Crystal & Symmetry & System & Theory & Remark & Result \\
\hline
C3 Ga1 Nb2 Ti2 & P6$_{3}$/mmc, no. 194 & - & HSE06 & - & density of states within about 0.4 eV of the Fermi level 0.363 states/eV per atom; shear modulus (Hill average) 153.1 GPa; Young's modulus (Hill average) 369.7 GPa; elastic constant C11 436.6 GPa; elastic constant C12 100.3 GPa; elastic constant C13 121.0 GPa \\
Zn3SSe2 & Cc & - & HSE06 & - & lattice constant a 6.868 Å; lattice constant b 11.90 Å; lattice constant c 6.865 Å; density 4.849 g/cm³; mean distance to the nearest neighbour 2.392 Å; β of the conventional cell 109.4 ° \\
Mo1 Ta3 W12 & C2/m, no. 12 & Bi dopant on a W site (site 5 of 6), 1 of 36 replaced & r2SCAN+D3(BJ)+SOC & doubtful: it includes the strain energy of another functional's geometry & substitution energy 3.33 eV \\
YAu & - & (100) film, about 11 Å thick, with Ag for the outermost Au & PBEsol & - & mean distance to the nearest neighbour 2.916 Å; height between the outermost atoms 9.464 Å; distance from a replaced site to the nearest atom of the rest of the film 3.036 Å \\
Mo1 Si4 Ti1 & C2/m, no. 12 & (001) facet, 14.1 Å thick layer & PBEsol & - & density of states within about 0.2 eV of the Fermi level 0.550 states/eV per atom \\
4Hb-TaSe$_{2}$ & P6$_{3}$/mmc, no. 194 & P dopant on a Se site (site 1 of 2), 1 of 24 replaced & HSE06+D3(BJ) & - & substitution energy 0.87 eV \\
YNiGeSi & Cmcm & (001) surface, 8.0 Å film & PBEsol & - & work function 4.19 eV \\
Al1 As1 Cd1 Se1 & R3m, no. 160 & (11-20) facet, 6.2 Å thick layer & TASK & - & electron affinity 3.73 eV \\